WC-type MoC; PET-MAD-S 1.6 (machine-learned potential); volume 10 Å³/atom